Computed values

At the DFT (r2SCAN) level, an O atom (bonded to 1 In, 1 Ga and 1 Zn at 1.81 to 2.11 Å) (the lower in coupling of 2 such) in amorphous In-Ga-Zn oxide (In:Ga:Zn = 1:3:2) (defect-free, quenched sample 7) (remark: such values missed their lab check; a learned potential made the glass) shows a ¹⁷O quadrupole coupling C_Q (eQV_zz/h) of 5.30 MHz and an asymmetry parameter of the nuclear quadrupole interaction of 0.70.
According to DFT-PBEsol, polar orthorhombic (Pca21) ZrO2 ((001) film at -3% biaxial strain, lowest unconstrained path found for polarization reversal in 32 formula units) (remark: not checked against measurements; the path passes a structure below both polar states) has a barrier height for polarization switching of 27.2 meV per formula unit.
According to rev-vdW-DF2, the reaction CF3C(O)2CHC(CF3)O* → CHC(CF3)O* + CF3C(O)O* on Rh(111) (remark: not checked against measurements) has a ΔE_rxn (species adsorbed separately) of -0.93 eV.
At the DFT-PBEsol level, Pt2Al3 as a non-crystalline solid (melt-quenched) (remark: a learned potential made the glass) shows a mass per unit volume of 9.98 g/cm3 and a volume change from the P-3m1 crystal with as many atoms (uncertain by 0.5 points or more) of -1.2 %.
According to ωB97X-D3(BJ), gaseous SiH2(OEt) (name: ethoxodihydridosilicon) has a maximum Hirshfeld spin population on a single terminal H atom bonded to the central Si of 0.07 and a Hirshfeld (stockholder) spin population on the OCH₂CH₃ ligand of 0.11.
At the a collision-limit estimate on ωB97M-V//PBE0-D3(BJ) with Lindemann falloff level, the gas-phase reaction Al(C2H5)2I → Al(C2H5)2 + I (remark: not checked against measurements) shows a log10 of the upper-bound first-order rate constant (s⁻¹) at 300 °C under 100 Pa of N2 of -16.5.
According to PBE0-D3(BJ)//ωB97X-D3(BJ), the reaction MnBr(CO)(g) + e⁻ → Mn(CO)⁻(g) + Br(g) (remark: not checked against measurements) has a thermochemical threshold at 0 K of 3.35 eV.
According to hybrid DFT (HSE06), Sr2Pd2Al [Fdd2] (r2SCAN structure, axes c < a < b) has a v_F (Fermi-surface average) of 4.16 ×10⁵ m/s.
According to ωB97M-V//PBE0-D3(BJ), the gas-phase reaction W(NEtMe)5 → W(NHMe)(NEtMe)4 + C2H4 (remark: not checked against measurements) has a H_TS − H_reactants at 298 K, single step of 234.9 kJ mol⁻¹, a ΔG^‡ for one step at 298 K, 1 bar of 236 kJ mol⁻¹, a ΔG^‡ for one step at 500 K, 1 bar of 237 kJ mol⁻¹ and a ΔG^‡ for one step at 700 K, 1 bar of 237 kJ mol⁻¹.
According to PBE0-D3(BJ)//ωB97X-D3(BJ), gaseous RhCp(PH3) (name: (cyclopentadienyl)(phosphine)rhodium) (remark: not checked against measurements) has a vertical detachment energy of the anion of 1.13 eV.
According to harmonic transition-state theory on optB88-vdW//rev-vdW-DF2, the reaction Sc(N(CH3)2)2* → Sc(CH3NCH2)(N(CH3)2)* + H* on Al/Sc-terminated Al3Sc(111) (remark: the same calculation in rev-vdW-DF2 missed its lab check on barriers) has a base-10 logarithm of the forward reaction rate constant in s⁻¹ at 200 °C of 5.4, a base-10 logarithm of the forward reaction rate constant in s⁻¹ at 300 °C of 6.7, a base-10 logarithm of the forward reaction rate constant in s⁻¹ at 400 °C of 7.7 and a log10 of the site-normalized backward rate constant in s⁻¹ at unit coverages, 300 °C of 5.6.
At the HSE06 on r2SCAN+rVV10 geometries level, the (31-40)-oriented 180° domain wall in GaN with the wurtzite structure (an IDB* with a kink every 3½ cells, whose step moves those kinks, at -2% biaxial strain across the polar axis) (remark: not checked against measurements; small changes of the gap are unreliable) shows a calculated E_gap (of a single domain, on the supercell's k-mesh) of 3.31 eV, a calculated E_gap (with the walls, on the supercell's k-mesh) of 3.39 eV, a VBM shift relative to a single domain of -0.02 eV and a CBM shift with respect to the single domain of 0.06 eV.
At the RPBE//rev-vdW-DF2 level, Si2H6(ads) → SiH3SiH2(ads) + H(ads) on NiSi(111) with mixed Ni/Si termination (remark: no saddle was found on the path; the reactant is unbound in this method, so this means little; the top lies below the separated reactants or products) shows a forward barrier on the proposed reaction coordinate, measured from the adsorbed reactant of -0.10 eV.
At the r2SCAN ΔSCF on r2SCAN+rVV10 geometries level, an N atom (bonded to N and C, and to Ru of the surface) of intact adsorbed benzotriazole on Ru(0001), with a quarter layer of O in hcp hollows (2×2) (coverage 0.99 per nm²) (remark: not checked against measurements) shows a core-level N 1s binding-energy shift (relative to N bonded to N and C in gaseous benzotriazole, after adding the adsorbate-free surface's work function) of -0.93 eV, an initial-state part of the N 1s shift (relative to N bonded to N and C in gaseous benzotriazole, after adding the adsorbate-free surface's work function) of 2.67 eV and a final-state (screening) part of the N 1s shift (relative to N bonded to N and C in gaseous benzotriazole, after adding the adsorbate-free surface's work function) of -3.60 eV.
At the scalar-relativistic r2SCAN level, the N–P pair (neutral atoms, isolated) (lowest electronic state found, the interaction energy over the bare nuclei's repulsion) (remark: not checked against measurements) shows a screening function φ(0.8 Å) of 0.0360, a screening function φ(0.9 Å) of 0.0217, a screening function φ(1 Å) of 0.0111, a screening function φ(1.1 Å) of 0.00387, a screening function φ(1.2 Å) of -0.000856 and a screening function φ(1.3 Å) of -0.00374.
According to RPBE, Cl substituting for Al at the Σ3 (111)[1-10] symmetric tilt grain boundary in CsCl-type NiAl (one solute atom per 0.57 nm²) (remark: not checked against measurements) has a Rice-Wang change in work of separation per solute atom, solute at its most stable site on either fracture surface (negative if embrittling) of -4.26 eV.